Computed values

r²SCAN+rVV10 run on F-43m zinc selenide (110)/I-4 zinc indium selenide (100) finished: work per unit area to separate the interface into two free surfaces = 0.262 J m⁻², minimum interfacial distance = 2.41 Å, dipole potential step across the interface = -0.506 eV
r²SCAN+rVV10 run on Fm-3m platinum(111)/Fm-3m zirconium carbide (100) finished: work per unit area to separate the interface into two free surfaces = 3.55 J m⁻², minimum interfacial distance = 2.08 Å, contact potential difference Φ(Pt) − Φ(ZrC) = 1.76 eV
r²SCAN+rVV10 run on P42/mnm tin dioxide (100)/P-43m copper niobium selenide (110) finished: work per unit area to separate the interface into two free surfaces = 0.778 J m⁻², minimum interfacial distance = 1.91 Å, dipole potential step across the interface = 1.13 eV
r²SCAN+rVV10 run on R-3m PtCoO2(0001)/Pm-3m lanthanum tristannide (100) finished: work per unit area to separate the interface into two free surfaces = 4.53 J m⁻², minimum interfacial distance = 2.56 Å, contact potential difference Φ(PtCoO2) − Φ(LaSn3) = 1.88 eV
r²SCAN+rVV10 run on Fm-3m platinum(100)/I-42d magnesium silicon arsenide (001) (remark: this method failed a lab check: work of separation) finished: work per unit area to separate the interface into two free surfaces = 3.85 J m⁻²
r²SCAN+rVV10 run on Im-3m tungsten(110)/F-43m boron nitride (110) (remark: this method failed a lab check: work of separation) finished: work per unit area to separate the interface into two free surfaces = 3.36 J m⁻²
r²SCAN+rVV10 run on Fm-3m magnesium oxide (100)/C2/m aluminum niobate (001) finished: work per unit area to separate the interface into two free surfaces = 1.28 J m⁻², minimum interfacial distance = 1.96 Å, dipole potential step across the interface = -1.67 eV
r²SCAN+rVV10 run on P4/mmm CoPt(100)/P42/nmc zirconia(100) (remark: this method failed a lab check: work of separation) finished: work per unit area to separate the interface into two free surfaces = 2.18 J m⁻²